compound	symmetry	system	functional	remark	result
ordered inverse spinel SnZn2O4	P4_122	antisite Zn on the Sn sublattice (Zn_Sn), optimal growth conditions for forming the defect	r2SCAN with HSE06 band edges	further charges may be stable	defect formation energy at the valence band maximum (q = -1) 4.23 eV; defect formation energy at the valence band maximum (q = -2) 6.18 eV
triclinic Bi4P6Se18	P-1	S replacing Se (S_Se), 2i site at (0.17, 0.78, 0.3)	r2SCAN+rVV10 with HSE06 band edges	-	no. of unpaired e⁻ (charge +1) 1; no. of unpaired e⁻ (charge 0) 0.00
orthorhombic Be2PN3	Cmc2_1	N vacancy (V_N), 8b position, fractional coordinates 0.16, 0.17, 0.38, optimal growth conditions for forming the defect	r2SCAN with HSE06 band edges	further charges may be stable	defect formation energy at the valence band maximum (q = -3) 18.44 eV
trigonal Mo2Se3S	P3m1	Nb replacing Mo (Nb_Mo), Wyck. 1a, frac. coords. 0 0 0, most defect-favoring growth limit	r2SCAN+rVV10 with HSE06 band edges	-	defect formation enthalpy with the Fermi energy at midgap -0.33 eV
olivine Mg2GeO4	-	Sb replacing Ge (Sb_Ge)	r2SCAN with HSE06 band edges	-	zero-phonon line (ZPL) for hole capture at q = 0 3.54 eV; Franck–Condon relaxation energy on hole trapping by the 0 charge state 1.42 eV; average phonon energy ⟨ħω⟩ for hole trapping at a defect of charge 0 64 meV; Huang–Rhys factor (lower bound) for hole capture in the 0 charge state 22.2; classical hole capture barrier (q = 0) 0.80 eV; luminescence peak if a centre of charge 0 captures a hole radiatively 2.13 eV
Nb2AlC MAX phase	P63/mmc	dilute Si solute	r2SCAN meta-GGA	it replaces Al; with a chemical potential of -0.49 eV for the replaced atom	solution energy relative to the elemental solute -0.32 eV
hexagonal SnCuLa3Se7	P6_3	antisite Cu on the La sublattice (Cu_La)	HSE06 hybrid DFT	further charges may be stable	(0/−1) acceptor level above the valence band 0.18 eV; (0/−1) acceptor level below the conduction band 2.00 eV; (−1/−2) double acceptor level above the valence band 0.72 eV; (−1/−2) double acceptor level below the conduction band 1.46 eV
hexagonal MgCsBr3 (11-20) surface	P6_3/mmc	Br termination above CsMgBr	r2SCAN+rVV10	-	energy of occupied surface states above the valence band maximum 0.28 eV; mean in-plane tensile surface stress -0.1 N/m
Mg2In2Se5	P-3m1	Al on Mg's site	HSE06 hybrid DFT	-	(+1/0) donor level above the valence band 1.43 eV; (+1/0) donor level below the conduction band 0.01 eV
hexagonal Ni5Ca (10-10) surface	P6/mmm	CaNi termination above Ni and, on the other side, Ni termination above 2 Ni	r2SCAN meta-GGA	-	average surface energy 1.73 J m⁻²; directionally averaged mean tensile surface stress f 1.3 N/m
orthorhombic YAsTe (101) surface	Pnma	YTe termination above Te, from the bulk band edges	r2SCAN+rVV10	-	CBM depth below vacuum 3.9 eV
tetragonal Au3Nd10As8O10 (101) surface	I4/m	Au termination above Nd and, on the other side, Nd termination above O, As, O, Nd and Nd	r2SCAN meta-GGA	-	average surface energy 0.94 J m⁻²; directionally averaged mean tensile surface stress f 0.3 N/m